Simulation summary

SrCaCu₂Sb₂ in P3̄m1, no. 164, uniaxially strained by +2% along [0001], zero transverse strain; PBE (remark: doubtful); density of states within about 0.2 eV of the Fermi energy 0.084 states/eV per atom
H2CoO2 in P-3m1, -1.5% biaxial strain in the (0001) plane; LDA (remark: doubtful: the average over energy may be far from the value at the Fermi level itself, and can even change the other way); density of states within about 0.2 eV of the Fermi energy 0.826 states/eV per atom
TiTaO4 in Cmmm; r2SCAN; density of states within about 0.2 eV of the Fermi energy 0.441 states/eV per atom; spin polarization around the Fermi energy 72.30 %; largest on-site spin moment 0.501 μB
Sc₃LaB in Pm3̄m, no. 221; rSCAN; density of states within about 0.2 eV of the Fermi energy 1.404 states/eV per atom
Co₂GaAl in P4/mmm, no. 123, uniaxially strained by +3% along [110], zero transverse strain; PBEsol; density of states within about 0.2 eV of the Fermi energy 0.543 states/eV per atom; mean Fermi speed 2.515 10⁵ m/s; strain energy per atom 10.33 meV/atom; uniaxial normal stress (compression negative) 9.650 GPa
LiPbAlAs₂ in Pmmm, no. 47; LDA; density of states within about 0.2 eV of the Fermi energy 0.463 states/eV per atom
InAgO in Cmme, no. 67; PBE (remark: doubtful: it relaxed to a cell whose proportions differ from the given one's by over 8%); density of states within about 0.2 eV of the Fermi energy 0.106 states/eV per atom
SrZrCo₄Ge₄ in C2/m, no. 12, biaxially strained by +1.5% in the (010) plane; PBEsol; density of states within about 0.2 eV of the Fermi energy 0.656 states/eV per atom; strain energy per atom 4.413 meV/atom; mean in-plane stress σ_∥ (positive = tensile) 3.128 GPa
Pt₃NiGeSi₃ in Pm, no. 6, +1% axial strain in the [001] direction; r²SCAN+rVV10; density of states within about 0.2 eV of the Fermi energy 0.281 states/eV per atom
W₆Ag in Fmmm, no. 69, biaxially strained by +0.8% in the (100) plane; r²SCAN+rVV10; density of states within about 0.2 eV of the Fermi energy 0.487 states/eV per atom
NaBaSnBiO6 in F-43m; PBE (remark: doubtful); density of states within about 0.2 eV of the Fermi energy 0.241 states/eV per atom
YPtZn in I4mm; LDA; density of states within about 0.2 eV of the Fermi energy 0.454 states/eV per atom; mean Fermi speed 5.238 10⁵ m/s
MgSnN2 in P-6m2; PBEsol (remark: doubtful); density of states within about 0.2 eV of the Fermi energy 0.036 states/eV per atom
ScFeO₃ in P4mm, no. 99; PBEsol (remark: not the ground state; doubtful); density of states within about 0.2 eV of the Fermi energy 0.307 states/eV per atom
AlCu in R3̄m, no. 166; PBEsol; density of states within about 0.2 eV of the Fermi energy 0.334 states/eV per atom
TaCuS2 in P63mc, +1.5% biaxial strain in the (0001) plane; LDA; density of states within about 0.2 eV of the Fermi energy 0.047 states/eV per atom
Ti₄CAs in I4̄m2, no. 119; r2SCAN; density of states within about 0.2 eV of the Fermi energy 0.855 states/eV per atom
MoAlN₂ in P3m1, no. 156; PBE; density of states within about 0.2 eV of the Fermi energy 0.766 states/eV per atom; mean Fermi speed 2.274 10⁵ m/s; VRH shear modulus G 73.95 GPa; Young's modulus E in the Hill approximation 198.2 GPa; elastic modulus C11 272.6 GPa; elastic modulus C12 130.9 GPa
KInCu₂O₄ in Amm2, no. 38; LDA (remark: doubtful: the cells may be in different spin or electronic states, so their differences needn't come from the stated change); density of states within about 0.2 eV of the Fermi energy 0.321 states/eV per atom
MgGeSi₂P₄ in I4̄, no. 82; PBEsol; density of states within about 0.2 eV of the Fermi energy 0.224 states/eV per atom
TaMo₄ in Fmmm, no. 69; PBEsol; density of states within about 0.2 eV of the Fermi energy 0.542 states/eV per atom
BaNb₃O₆ in R3m, no. 160, +1% axial strain in the [0001] direction; r2SCAN; density of states within about 0.2 eV of the Fermi energy 0.326 states/eV per atom
AuCrTe₂ in P3̄m1, no. 164, biaxially strained by +2% in the (112̄0) plane; PBE; density of states within about 0.2 eV of the Fermi energy 0.360 states/eV per atom; mean Fermi speed 5.130 10⁵ m/s; spin polarization around the Fermi energy 30.97 %; largest on-site spin moment 3.244 μB; strain energy per atom 4.150 meV/atom; mean in-plane stress σ_∥ (positive = tensile) 1.354 GPa
In₃Ga in Cmmm, no. 65, under an applied pressure of 4 GPa; r2SCAN; density of states within about 0.2 eV of the Fermi energy 0.395 states/eV per atom
Ni₄SiPd₃ in Pm, no. 6, FM; r2SCAN; density of states within about 0.2 eV of the Fermi energy 0.971 states/eV per atom; spin polarization around the Fermi energy -54.14 %; largest on-site spin moment 0.722 μB
Ni₃Sb in P6₃/mmc, no. 194, +1.5% (0001) biaxial strain, out-of-plane dimension fixed; PBEsol+SOC; density of states within about 0.2 eV of the Fermi energy 0.835 states/eV per atom
Si₂C₃ in R3m, no. 160, under an applied pressure of 1.5 GPa; rev-vdW-DF2; density of states within about 0.2 eV of the Fermi energy 0.175 states/eV per atom
VNbCSi in R3m, no. 160, lattice parameters set to TaNbCSi values; r2SCAN; density of states within about 0.2 eV of the Fermi energy 0.858 states/eV per atom; mean Fermi speed 3.565 10⁵ m/s
AgAlSn₂O₆ in P4/mmm, no. 123; PBE (remark: doubtful); density of states within about 0.2 eV of the Fermi energy 0.136 states/eV per atom
Cu₃PbO₄ in Cm, no. 8; rev-vdW-DF2; density of states within about 0.2 eV of the Fermi energy 0.338 states/eV per atom
indium(III) arsenide in P6₃/mmc, no. 194; LDA; density of states within about 0.2 eV of the Fermi energy 0.392 states/eV per atom; mean Fermi speed 8.154 10⁵ m/s; total energy per atom referenced to the wurtzite (B4) structure 177.8 meV/atom
Zn4CI4 in I4/mmm; PBE; density of states within about 0.2 eV of the Fermi energy 0.288 states/eV per atom